Simulation summary

We ran ωB97M-V//ωB97X-D3(BJ) on gaseous V(NEtMe)3 (name: tris(ethylmethylamido)vanadium) (remark: spin-contaminated) and found that its V 3d character of the orbital vacated on vertical ionization is 82 %, its V 4s character of the orbital vacated on vertical ionization is 10 % and its r_rms (ionized orbital, vertical ionization) is 1.2 angstrom.
When gaseous VOBr (name: bromooxovanadium) is calculated with ωB97M-V//ωB97X-D3(BJ), the V 3d character of the orbital vacated on vertical ionization is 92 %, the Br 4p character of the orbital vacated on vertical ionization is 6 % and the r_rms (ionized orbital, vertical ionization) is 1.1 angstrom.
When gaseous VO(NH2)2 (name: diamidooxovanadium) is calculated with ωB97M-V//ωB97X-D3(BJ), the V 3d character of the orbital vacated on vertical ionization is 78 %, the V 4s character of the orbital vacated on vertical ionization is 12 %, the N 2p character of the orbital vacated on vertical ionization is 4 % and the r_rms (ionized orbital, vertical ionization) is 1.1 angstrom.
When gaseous VOCl (name: chlorooxovanadium) is calculated with ωB97M-V//ωB97X-D3(BJ), the V 3d character of the orbital vacated on vertical ionization is 94 % and the r_rms (ionized orbital, vertical ionization) is 1.0 angstrom.
We ran ωB97M-V//ωB97X-D3(BJ) on gaseous V(SH)3 (name: tris(sulfanyl)vanadium) (remark: spin-contaminated) and found that its V 3d character of the orbital vacated on vertical ionization is 84 %, its S 3p character of the orbital vacated on vertical ionization is 7 %, its V 4s character of the orbital vacated on vertical ionization is 7 % and its r_rms (ionized orbital, vertical ionization) is 1.1 angstrom.